DFT results

| Crystal | Space group | Case | Functional | Remark | Electron effective mass [m_e] |
|---|---|---|---|---|---|
| rhombohedral ordered In0.5Ga0.5Se | R3m | - | PBE+D3(BJ) | - | 0.07 |
| cubic CsRbSnCl6 | F-43m | - | LDA (VWN) | - | 0.49 |
| orthorhombic BaSrZr2O6 | Pmn2_1 | - | PBE | - | 0.63 |
| trigonal Mg2Zn3CdSSe5 | P3m1 | - | PBE+D3(BJ) | - | 0.13 |
| orthorhombic ordered W0.5Mo0.5Se2 | Pmma | - | r2SCAN+D3(BJ) | - | 0.66 |
| monoclinic ordered HfS1.5Se0.5 | Cm | - | PBEsol+D3(BJ) | - | 0.42 |
| triclinic Ga6As3PN2 | P1 | - | PBEsol | - | 0.09 |
| tetragonal ordered Si0.5Ge2.5N4 | I-4 | - | revTPSS | - | 0.24 |
| hexagonal CaMgCdS3 | P-62m | - | PBE | - | 0.26 |
| AuBr | P42/ncm | - | revTPSS | - | 0.74 |
| monoclinic ordered In0.75Ga0.25Se | Cm | - | PBE+D3(BJ) | - | 0.07 |
| orthorhombic ordered W0.5Mo0.5O3 | Pmn2_1 | two-dimensional structure, 1 monolayer | r2SCAN+rVV10 | - | 0.52 |
| AlF3 | Pm-3m | - | vdW-DF-cx | - | 0.61 |
| CuAg3SO | R3m | - | PBE+U | - | 0.40 |
| Cd2MnS3 | Imm2 | - | PBE+U | - | 0.13 |
| InGaAlP3 | P3m1 | - | revPBE | - | 0.12 |
| monoclinic Bi2InSbS2Te4 | Pm | - | LDA | doubtful: the gap is so narrow that the bands may be inverted | 0.12 |
| monoclinic B8P3N5 | Cm | - | PBE+D3(BJ) | - | 0.42 |
| monoclinic ordered Zn0.5Hg0.5S | Cm | - | r2SCAN | - | 0.12 |
| rhombohedral In3GaAlP5 | R3m | - | LAK | - | 0.17 |
| tetragonal TiSiO4 | I4_1md | - | revPBE | - | 1.99 |
| rhombohedral ScAlInGaO6 | R3 | - | PBEsol | - | 0.34 |
| orthorhombic YSc2AlN4 | Pmm2 | - | LDA | doubtful: the gap is so narrow that the bands may be inverted | 0.17 |
| orthorhombic KNaY4Cu2S8 | Amm2 | - | PBE | - | 0.76 |
| SnSiGe2O8 | P2 | - | PBE+D3 | - | 0.22 |
| In4YGaAl6N12 | P1 | - | PBEsol | - | 0.20 |
| rhombohedral InSbSe3 | R3m | - | PBE+D3(BJ) | - | 0.20 |
| monoclinic YCl3 | C2/m | two-dimensional structure, 1 monolayer | rSCAN | - | 1.70 |
| orthorhombic Li4C2PN3 | Amm2 | - | PBEsol | - | 0.71 |
| hexagonal ordered GaTe0.5Se0.5 | P6_3mc | two-dimensional structure, 3L | LDA | - | 0.13 |
| alpha-PtO2 | P-3m1 | - | rev-vdW-DF2 | - | 0.88 |
| monoclinic SnSi2GeO8 | C2 | - | LDA | - | 0.60 |